Simulation summary

SnTi₄ (P2₁/m), temperature: 300 by Boltzmann equation in PET-OMat, on a structure that the potential relaxed and DFT didn't (remark: without scattering by electrons or spins; metallic, and in good metals electrons carry most of the heat; the lattice part leaves out scattering by electrons, so may be too high) => lattice thermal conductivity along b at 300 K by the Boltzmann equation in a learned potential 4.73 W/(m K), lattice thermal conductivity along c at 300 K by the Boltzmann equation in a learned potential 4.09 W/(m K)